Simulation summary

When gas-phase SiCl(OH) fragmenting into Si(OH) and atomic chlorine is calculated with PBE0-D3(BJ)//ωB97X-D3(BJ) (remark: not checked against measurements), the bond cleavage energy at 0 K is 4.59 eV.

We ran B2GP-PLYP-D3(BJ)//ωB97X-D3(BJ) on the gas-phase dissociation Mo(PhEt) → Mo + PhEt (PhEt: ethylbenzene) (remark: not checked against measurements) and found that its bond cleavage energy at 0 K is 1.63 eV.

We ran PBE0-D3(BJ)//ωB97X-D3(BJ) on Fe(OH)2(g) dissociating to Fe(OH)(g) and OH(g) (remark: not checked against measurements; a ground state's spin is unsure) and found that its bond cleavage energy at 0 K is 4.44 eV.

When the gas-phase dissociation 4-MeC6H4NH2 → C7H7 (SMILES Cc1cc[c]cc1) + NH2 (parent molecule: 4-methylaniline) is calculated with r²SCAN-D4//ωB97X-D3(BJ) (remark: not checked against measurements), the bond cleavage energy at 0 K is 4.18 eV.

We ran PBE0-D3(BJ)//ωB97X-D3(BJ) on the gas-phase dissociation Cu(acac)(SMe2) → Cu(acac) + Me2S (acac: acetylacetonato) (remark: not checked against measurements) and found that its bond cleavage energy at 0 K is 1.36 eV.

We ran B2GP-PLYP-D3(BJ)//ωB97X-D3(BJ) on gas-phase C2Cl4 fragmenting into CCl2CCl and atomic chlorine (parent molecule: tetrachloroethylene) (remark: not checked against measurements) and found that its bond cleavage energy at 0 K is 3.78 eV.

When the symmetric cleavage of gas-phase C4F10 to give C2F5 + C2F5 (parent molecule: decafluorobutane) is calculated with PBE0-D3(BJ)//ωB97X-D3(BJ) (remark: not checked against measurements), the bond cleavage energy at 0 K is 3.42 eV.

We ran PBE0-D3(BJ)//ωB97X-D3(BJ) on the gas-phase dissociation GaCl(OH)2 → Ga(OH)2 + Cl (remark: not checked against measurements) and found that its bond cleavage energy at 0 K is 4.21 eV.

We ran r²SCAN-D4//ωB97X-D3(BJ) on gas-phase IF5 fragmenting into IF4 and atomic fluorine (remark: not checked against measurements) and found that its bond cleavage energy at 0 K is 3.74 eV.

When the gas-phase dissociation SiF(OMe)3 → SiF(OMe)2 + OCH3 is calculated with PBE0-D3(BJ)//ωB97X-D3(BJ) (remark: not checked against measurements), the bond cleavage energy at 0 K is 5.02 eV.

We ran B2GP-PLYP-D3(BJ)//ωB97X-D3(BJ) on the gas-phase dissociation Htfac → CH3C(O)CHC(CF2)OH + F (parent molecule: trifluoroacetylacetone (enol)) (remark: not checked against measurements) and found that its bond cleavage energy at 0 K is 4.89 eV.

We ran PBE0-D3(BJ)//ωB97X-D3(BJ) on the gas-phase dissociation C(OH) → C + OH (remark: not checked against measurements) and found that its bond cleavage energy at 0 K is 5.64 eV.

When the gas-phase dissociation PH2(vinyl) → PH2 + C2H3 is calculated with CCSD(T)//ωB97X-D3(BJ) (remark: not checked against measurements), the bond cleavage energy at 0 K is 3.41 eV.

We ran r²SCAN-D4//ωB97X-D3(BJ) on P(SiH3)2(g) dissociating to P(SiH3)(g) and SiH3(g) (remark: not checked against measurements) and found that its bond cleavage energy at 0 K is 2.82 eV.

We ran r²SCAN-D4//ωB97X-D3(BJ) on the gas-phase dissociation Rh(Me-amd) → Rh + Me-amd (Me-amd: N,N'-dimethylacetamidinato) (remark: not checked against measurements; a ground state's spin is unsure; an atom's spin-orbit lowering may be too small) and found that its bond cleavage energy at 0 K is 2.81 eV.

When GaCl(OH)2(g) dissociating to GaCl(OH)(g) and OH(g) is calculated with ωB97M-V//ωB97X-D3(BJ) (remark: not checked against measurements), the bond cleavage energy at 0 K is 4.24 eV.

We ran r²SCAN-D4//ωB97X-D3(BJ) on the gas-phase dissociation AsCl2(OEt) → AsCl(OEt) + Cl (remark: not checked against measurements) and found that its bond cleavage energy at 0 K is 3.42 eV.

When gas-phase CBrI fragmenting into CI and atomic bromine is calculated with PBE0-D3(BJ)//ωB97X-D3(BJ) (remark: not checked against measurements), the bond cleavage energy at 0 K is 2.78 eV.

We ran CCSD(T)//ωB97X-D3(BJ) on gas-phase SnBrI3 fragmenting into SnBrI2 and atomic iodine (remark: not checked against measurements) and found that its bond cleavage energy at 0 K is 2.28 eV.

We ran B2GP-PLYP-D3(BJ)//ωB97X-D3(BJ) on RhO(OH)2(g) dissociating to RhO(OH)(g) and OH(g) (remark: not checked against measurements) and found that its bond cleavage energy at 0 K is 3.12 eV.

When gas-phase TiCl3 fragmenting into TiCl2 and atomic chlorine is calculated with ωB97M-V//ωB97X-D3(BJ) (remark: not checked against measurements), the bond cleavage energy at 0 K is 4.39 eV.

When the gas-phase dissociation WCp(CO)(NO) → WCp(NO) + CO is calculated with ωB97M-V//ωB97X-D3(BJ) (remark: not checked against measurements; far from the other functionals; the double hybrid and the other functionals disagree; a ground state's spin is unsure; spin-contaminated), the bond cleavage energy at 0 K is 2.26 eV.

When the gas-phase dissociation Ru(acac)2(CO) → Ru(acac)2 + CO (acac: acetylacetonato) is calculated with r²SCAN-D4//ωB97X-D3(BJ) (remark: not checked against measurements), the bond cleavage energy at 0 K is 2.03 eV.

We ran r²SCAN-D4//ωB97X-D3(BJ) on the gas-phase dissociation BH(NEtMe) → BH + NEtMe (remark: not checked against measurements) and found that its bond cleavage energy at 0 K is 4.91 eV.